Compound & Symmetry & Case & Method & Remark & Result \\
\hline
FeTaTe$_{3}$ & No. 11 & 2D sheet, 2 layers & DFT-LDA & - & density of electronic states g(E) within roughly 0.2 eV on either side of the Fermi level 0.454 states/eV per atom; largest atomic spin magnetic moment 1.908 μB \\
H4Mn2P2SO9 & P1 & close pair & r2SCAN meta-GGA & not the ground state & total magnetic moment per cell 16 μB; largest atomic spin magnetic moment 3.772 μB \\
K2HTiF7 & P21/m & - & HSE06 hybrid DFT & - & calculated largest eigenvalue gap in the neighborhood of the Fermi level 7.292 eV; calculated energy gap between occupied and unoccupied states 7.292 eV \\
β-Ta$_{2}$N(11$\bar{2}$0) surface & - & 5.3 Å film & PET-OMAD-S (machine-learned potential) & - & γ$_{surf}$ 3.08 J/m² \\